First-principles data

[r²SCAN] amorphous InGaZnO4 of low density (5.24 g/cm³), O atom (bonded to 2 In and 1 Ga at 1.84 to 2.19 Å), defect-free, quenched sample 8 (remark: such values missed their lab check; a learned potential made the glass): quadrupole coupling C_Q of ¹⁷O = 4.48 MHz, field-gradient asymmetry η = 0.28
[CCSD(T)//ωB97X-D3(BJ)] gas-phase dissociative electron attachment e⁻ + SiH2(NEt2) → SiH(NEt2)⁻ + H (remark: not checked against measurements): thermochemical threshold energy at 0 K = 2.02 eV
[RPBE + defect scattering theory] lanthanum disilicide (LaSi2) (I4_1/amd, no. 141), substitutional Si (Si_La) in the off-centre configuration (remark: not checked against measurements): residual resistivity in the dilute limit (averaged over directions) = 14.2 μΩ cm per at.%
[rev-vdW-DF2] the reaction Al(CH3)Cl2* → Al(CH3)Cl* + Cl* on Al/Ni-terminated NiAl(110): Al-Cl distance in the transition state (breaking bond) = 2.62 Å, magnitude of the transition state's imaginary frequency (rigid slab) = 32 cm-1, net Bader charge on the adsorbate in the transition state = -0.33 e, zero-point correction to the forward barrier = -0.02 eV